compound; case; functional; remark; transition level below conduction band (+1/-1, between each charge's most stable site, counting only the hydride at -1) [eV]; transition level below conduction band (+1/-1, between each charge's most stable site) [eV]
H interstitial in low-density amorphous InGaZnO4 (4.75 g/cm³); number of atoms: 168, sample index: 1; DD-PBE0; "a learned potential made the glass; not checked against measurements"; 0.13; 0.35